formula  space group  system  theory  remark  surface energy γ [J/m^2]
W3Te4(10-11) surface  R-3  14.1-Å-thick slab  r2SCAN+rVV10  doubtful: it includes the strain energy of another functional's geometry  0.44
IrCuZnGa  I-4m2  (100) surface, 5.7 Å film  HSE06  doubtful: it includes the strain energy of another functional's geometry  1.52
ε-Ag3Sn(100) surface  -  7.2-Å-thick slab  PET-MAD-S 1.6 (machine-learned potential)  -  0.72
rutile VO2(101) surface  P42/mnm  11.9-Å-thick slab  r²SCAN  -  0.96
trigonal BaSi2(10-11) surface  -  11.6-Å-thick slab  r²SCAN  -  0.51
AuAsTe  P-1  (001) surface, 12.1 Å film  MS-PBEl  doubtful: it includes the strain energy of another functional's geometry  0.14
Cu2GeS3  Cmc21  (110) surface, 11.1 Å film  SevenNet-0 (machine-learned potential)  -  0.34
MgTiZn2(110) surface  Fm-3m  11.1-Å-thick slab  r2SCAN+D3(BJ)  -  1.63
Pt5NiGeSi2  I-4m2  (100) surface, 3.9 Å film  r²SCAN  -  1.46
NbWMo2(110) surface  F-43m  9.0-Å-thick slab  MS-PBEl  doubtful: it includes the strain energy of another functional's geometry  2.99
AuIn4Sb(11-20) surface  R-3m  9.2-Å-thick slab  HSE12s  doubtful: it includes the strain energy of another functional's geometry  0.43
Ta6Mo  I4/mmm  (101) surface, 9.6 Å film  PBEsol  -  3.00
Nb5Mo3(110) surface  P4/mmm  11.3-Å-thick slab  optPBE-vdW  doubtful: it includes the strain energy of another functional's geometry  2.52
CoPt2Cu(11-20) surface  R3m  5.3-Å-thick slab  r²SCAN  -  2.05
Ti2FeCoSb2(11-20) surface  R3m  8.2-Å-thick slab  r²SCAN  doubtful  1.68
MgPd5Ag4  P4/mmm  (110) surface, 8.9 Å film  HISS  doubtful: it includes the strain energy of another functional's geometry  1.08
Co2ZnSn4(10-11) surface  R-3m  10.8-Å-thick slab  r2SCAN+rVV10  -  1.17
BaAg2BiAs  P4/nmm  (100) surface, 7.0 Å film  PBEsol  -  0.66
RhPtPd4(001) surface  C2/m  12.6-Å-thick slab  r²SCAN  -  2.17
CaTl3(311) surface  Pm-3m  7.2-Å-thick slab  PBEsol  -  0.60
Mg4Zn3(0001) surface  P63/m  4.6-Å-thick slab  PBEsol  -  0.75
Y4RuPt3  P4/mmm  (110) surface, 7.3 Å film  r2SCAN+SOC  doubtful: it includes the strain energy of another functional's geometry  1.35
IrCo2(11-20) surface  P-6m2  5.2-Å-thick slab  PBEsol  not the ground state  3.02
La8Ag2Al(110) surface  C2/m  14.8-Å-thick slab  r2SCAN+SOC  -  0.90